PBE+D3 gives neutral K on the Cs site in ordered Cs₀.₅K₀.₅HF₂ (#97) (referenced to the elemental phases, 32 atoms per supercell, biaxial ε_∥ = -1.5% in (001)) (remark: doubtful: it includes the strain energy of another functional's geometry) a formation energy of -0.51 eV.
PET-OMat-S (machine-learned potential) gives a neutral missing Se atom (site 2 of 7) in ordered NbSe₁.₇₅Te₀.₂₅ (#156) (vs. pure elements, 36 atoms/cell) (remark: doubtful: it includes the strain energy of another functional's geometry) a formation energy of 2.57 eV.
GGA-PBE gives a neutral O interstitial in 2H-TaSe2 (P63/mmc) (24-atom cell, Ta-rich) (remark: doubtful: it includes the strain energy of another functional's geometry) a formation energy of -1.04 eV.
r²SCAN gives neutral Cu at an interstitial site in CaMgZn₄As₄ (#2) (vs. pure elements, 30 atoms/cell) (remark: doubtful: it includes the strain energy of another functional's geometry) a formation energy of 1.88 eV.
PET-OMat-S (machine-learned potential) gives neutral Li at an interstitial site in ordered Mg₀.₅Cd₀.₂₅Zn₀.₂₅Te (#156) (vs. pure elements, 32 atoms/cell) a formation energy of -0.35 eV.
r²SCAN predicts that a neutral missing Ti atom (next to 4 C and 2 N) in Ti₂ZrCN₂ (#107) (vs. pure elements, 30 atoms/cell) has a formation energy of 5.57 eV.
LDA predicts that a neutral missing Pt atom (next to 6 Te) in PtSTe (#164) (vs. pure elements, 24 atoms/cell) (remark: doubtful: it includes the strain energy of another functional's geometry) has a formation energy of 1.84 eV.
MACE-MPA-0 (machine-learned potential) predicts that a neutral missing O atom (site 2 of 3) in silicon dioxide (#46) (supercell of 36 atoms, under oxygen-rich conditions) has a formation energy of 6.13 eV.
r²SCAN gives a neutral missing Ru atom in RuAl₂ (#139) (supercell of 27 atoms, under ruthenium-rich conditions) a formation energy of 3.24 eV.
GGA-PBEsol predicts that a neutral Cu interstitial in AgCu7O4 (P2/m) (24-atom cell, from the pure elements) has a formation energy of 1.60 eV.
PET-OMat-S+D3(BJ) (machine-learned potential) predicts that neutral S on the Se site (site 1 of 3) in ordered In₀.₇₅Ga₀.₂₅Se₀.₇₅S₀.₂₅ (#156) (vs. pure elements, 32 atoms/cell) has a formation energy of -0.26 eV.
r2SCAN+rVV10 gives neutral Al on the As site in ordered AlP₀.₅As₀.₅ (#160) (+1.2% biaxial strain in the (0001) plane (cubic {111}), 28-atom supercell, referenced to the pure elements) (remark: doubtful: it includes the strain energy of another functional's geometry) a formation energy of 4.32 eV.